Simulation summary

compound  symmetry  system  functional  result
Zr5Pb3Sn  P63/mcm  In substituting for Sn, 1 in 4  DFT (PBEsol)  density of states within about 0.4 eV of the Fermi energy 0.625 states/eV per atom
Ru10SiGe  C2/m, No. 12  -  DFT (PBEsol)  density of states within about 0.4 eV of the Fermi energy 1.045 states/eV per atom; E_mix (ref. Ru5Ge and Ru5Si, both Cmmm) 1.559 meV per atom
NbRu2Pt  P4/mmm, No. 123  -  r2SCAN meta-GGA  density of states within about 0.4 eV of the Fermi energy 0.725 states/eV per atom
Pd3AuSb8  R-3, No. 148  -  r²SCAN+SOC  density of states within about 0.4 eV of the Fermi energy 0.331 states/eV per atom